formula & space group & functional & minimum first-shell coordination distance d$_{min}$ of Ir [Å] & maximum first-shell bond length around iridium [Å] \\
\hline
IrAuS4 & P2/m & HSE06 & 2.364 & 2.366 \\
Ni$_3$Ir$_7$ & #12 & PBEsol & 2.589 & 2.680 \\